First-principles data

Crystal	Space group	Case	Method	Remark	Result
Zr₂MoCo₂	Immm	-	r²SCAN	-	formation energy -0.09 eV per atom
Li₂ZrS₃	C2/m	-	r2SCAN, of the electrons alone, at long wavelengths	-	birefringence 0.320; refractive index 2.546
KMgBr₃	Pnma	-	HSE	-	highest vibration at Γ, without the longitudinal shift, in HSE06 245 cm⁻¹; scattering efficiency of the strongest Raman line above 50 cm⁻¹ in HSE06 10.7 10⁻⁹ per cm and steradian; scattering efficiency of all the Raman lines above 50 cm⁻¹, longitudinal ones aside, in HSE06 18.5 10⁻⁹ per cm and steradian; share of the strongest Raman line in the spectrum's area, in HSE06 58 %; frequency of the strongest Raman line in HSE06 51 cm⁻¹
Sr3SnTe4	Pm-3m	(210) surface	r2SCAN+rVV10	-	surface energy 0.55 J/m²
Sb₂Se₅ (antimony(V) selenide)	P2₁	-	r2SCAN+rVV10	-	volume 28.9 Å³ per atom
Ca₃MgPd₂Ag	Cmcm	-	r²SCAN	-	bulk modulus 51 GPa
ErWB₄	P6/mmm	-	r²SCAN	4f moments left out	net magnetic moment 0.00 μB per atom
Be₂GeS₄	I4̄2m	-	r²SCAN	-	net magnetic moment 0.00 μB per atom